Task: estimate the DFT-r2SCAN result for a complex of a H interstitial defect and Al at the Ge position in rutile germania (P4_2/mnm, #136) (charge 0, C1 symmetry, local vibrational mode: the 3rd highest of 4, a bend or wag of H across its bond to O) (remark: may lie within the host's longitudinal optical band).
Answer: share of the mode's kinetic energy (on the defect's H) 0.75, share of the mode's kinetic energy (on an O 0.98 Å from the defect's H) 0.09 and angle of the motion from the c axis (for the defect's H) 6 degrees

Q: What does DFT-PBEsol give for the band of the Mo-C stretch of C bonded to Mo and O (one mode per cell) at the reacting site after the step Mo(CO)6 → Mo(CO)5* + CO* on clean Cu(111) surface (A_cell = 0.9 nm²) (remark: the product may have lower forms)?
A: The mean length of the stretching bonds is 2.030 Å.

Q: What does rev-vdW-DF2 give for an ordered monolayer of the alkyne C20H38 (R-C≡CH → RCC* + ½ H2, R = octadecyl) on clean RuAl(110) surface (3.19 × 10¹⁴ molecules/cm², 2 per cell) (remark: this kind of calculation missed its lab check; r2SCAN+rVV10's magnetism here may be an artefact)?
A: The monolayer thickness (from the uncoated surface's top atom to the molecules', not counting H) is 14.3 Å.

Q: What does DFT-r2SCAN give for a complex of S at the N position and B at the Al position in wurtzite aluminum nitride (P6_3mc, #186) (charge +1, atom: Al with 3 N at 1.85 Å and 1 S at 2.26 Å, 2.3 Å from the defect)?
A: The Bader charge of Al (ground state) is 2.38 e and the change in the Bader charge of Al (from the perfect crystal) is -0.02 e.

Task: estimate the DFT-r2SCAN result for an O atom (bonded to 4 In at 2.10 to 2.27 Å) in indium gallium oxide (amorphous, 2 In per 1 Ga) (quenched sample no. 8, free of defects) (remark: such values missed their lab check; a learned potential made the glass).
Answer: quadrupole coupling C_Q of ¹⁷O -1.73 MHz and field-gradient asymmetry η 0.77

Task: estimate the CCSD(T) with measured sublimation enthalpies result for the reaction W(C6H6)2(g) + 12 N2O(g) → W(s) + C6H6(g) + 6 CO2(g) + 3 H2(g) + 12 N2(g).
Answer: reaction enthalpy at 298 K -38.20 eV

Task: estimate the optB88-vdW//rev-vdW-DF2 result for Zn(C2H5)2 adsorbed on Ru(0001) precovered with 4.9 C2H5 per nm² (1.02 nm² cell) (remark: the same calculation in rev-vdW-DF2 missed its lab check on clean surfaces; an adsorbed state may be short-lived; the layer has a lower arrangement that the search missed; the search may have missed a lower arrangement of the layer).
Answer: adsorption energy (negative if bound) -1.11 eV

Q: What does r²SCAN+rVV10 give for the band of the bend of NH bonded to two Si (mixed with the antisymmetric Si-N stretch of NH bonded to two Si; the 2nd highest in wavenumber of 3 such; 3 modes per cell) on amorphous Si3N4 with 4.3 NH2/nm² and 4.3 NH/nm² (A_cell = 1.2 nm²) (remark: such values missed their lab check in r2SCAN+rVV10; one small patch, and a learned potential made the glass)?
A: The harmonic wavenumber (intensity-weighted mean) is 1106 cm-1 and the harmonic wavenumber with D in place of H is 966 cm-1.

Task: estimate the PBE0-D3(BJ) on r²SCAN+rVV10 geometries result for the reaction Hf-O + NH3 → Hf-NH2 + H-O of one molecule with one Hf-O bond in HfAl2O5 (amorphous) (bond with the minimum transition-state energy among those sampled) (remark: barely checked against measurements; a learned potential made the glass; probably about 0.2 eV too low, to judge by coupled cluster on molecules; the search is unsure in glasses with a metal; the molecule may have easier ways to react; the attacked bond doesn't fully break; a higher saddle may lie on the way).
Answer: activation barrier (from the molecule's lowest state beside the bond) 0.48 eV

Q: What does r²SCAN on r²SCAN+rVV10 geometries give for a surface Ta atom (bonded to 10 Ta, and to Ga of the adsorbate; level with the adsorbate-free surface's top heavy atom; one of 2 alike) beside reacted GaMe3 (split into CH3Ga (on Ta) and 2 × CH3 (on Ta)) on bare Ta(110) (coverage 0.81 per nm²) (remark: other products may be lower)?
A: The Bader charge of Ta (ground state) is -0.06 e, the Bader charge of Ta (with the core hole, counting its charge) is -0.80 e and the range of the initial-state Ta 4f7/2 shifts over the like atoms (highest less lowest) is 0.22 eV.

Task: estimate the result of a mean-field microkinetic model on optB88-vdW//rev-vdW-DF2 (worse than guessing on published processes) for thermal atomic layer deposition of molybdenum on Mo(111) from Mo(η3-allyl)Cp(CO)2 with O3 as the co-reactant (doses: 10 Pa for 2 s then 100 Pa for 10 s, with 5 s purges) (remark: this model missed its lab check; the growth of metal is probably false, as such processes give oxides; the precursor already loosens a ligand as it lands; the model has no sink for the precursor's carbon, so any that stays limits growth; saturation is unsure, as dense layers rebuild the surface).
Answer: lowest temperature of the ALD window (scanned from 50 to 400 °C) 350 °C

Task: estimate the r²SCAN + T-matrix and Boltzmann transport result for W at the C position in 4H-silicon carbide (P6_3mc, #186) (4H polytype, off-site W_C(h) resembling W_i next to V_C, charge state +3, 1 unpaired electron, phonon–free-carrier scattering excluded, averaged over directions) (remark: this method missed its lab check on dopants that give free carriers; the defect's scattering is probably a little low; leaves out scattering by the defect's spin or reorientation).
Answer: threshold defect concentration (lowering the lattice thermal conductivity at 300 K by 10%) 6.6e+17 cm⁻³ and threshold defect concentration (lowering the lattice thermal conductivity at 300 K by 50%) 1.2e+19 cm⁻³